r2SCAN+rVV10 predicts that MoTe2 on WSeTe has a binding energy per unit area of 17.3 meV/Å^2, a d_int of 3.92 Å and an interfacial dipole step ΔV of 0.0647 eV.
r2SCAN+rVV10 gives BiITe/BiOBr bilayer a binding energy per unit area of 10.8 meV/Å^2, a d_int of 3.58 Å and an interfacial dipole step ΔV of 0.0365 eV.
r2SCAN+rVV10 gives GaS/ZrNI bilayer a binding energy per unit area of 13.8 meV/Å^2, a d_int of 3.67 Å and an interfacial dipole step ΔV of 0.0185 eV.
r2SCAN+rVV10 gives HfNCl/GeSe bilayer a binding energy per unit area of 14.6 meV/Å^2, a d_int of 3.37 Å and an interfacial dipole step ΔV of -0.110 eV.
r2SCAN+rVV10 gives BiTeI/Cu2WS4 bilayer a binding energy per unit area of 10.6 meV/Å^2, a d_int of 3.45 Å and an interfacial dipole step ΔV of -0.0275 eV.
r2SCAN+rVV10 gives MoTe2/GaTe bilayer a binding energy per unit area of 14.0 meV/Å^2, a d_int of 3.90 Å and an interfacial dipole step ΔV of 0.0124 eV.
r2SCAN+rVV10 gives PtO2/Sb2Te3 bilayer a binding energy per unit area of 17.4 meV/Å^2 and a d_int of 3.00 Å.
r2SCAN+rVV10 gives YOBr/MoTe2 bilayer a binding energy per unit area of 12.8 meV/Å^2, a d_int of 3.77 Å and an interfacial dipole step ΔV of -0.0755 eV.
r2SCAN+rVV10 gives YOBr/In2Se3-tet bilayer a binding energy per unit area of 10.7 meV/Å^2, a d_int of 3.51 Å and an interfacial dipole step ΔV of -0.0614 eV.
r2SCAN+rVV10 gives ZrSeS/WSeS bilayer a binding energy per unit area of 15.4 meV/Å^2, a d_int of 3.36 Å and an interfacial dipole step ΔV of 0.0370 eV.
r2SCAN+rVV10 predicts that Ca(OH)2/MoS2 bilayer has a binding energy per unit area of 13.9 meV/Å^2, a d_int of 2.33 Å and an interfacial dipole step ΔV of -0.189 eV.
r2SCAN+rVV10 predicts that ZrSeS/GaSe bilayer has a binding energy per unit area of 12.9 meV/Å^2, a d_int of 3.43 Å and an interfacial dipole step ΔV of 0.102 eV.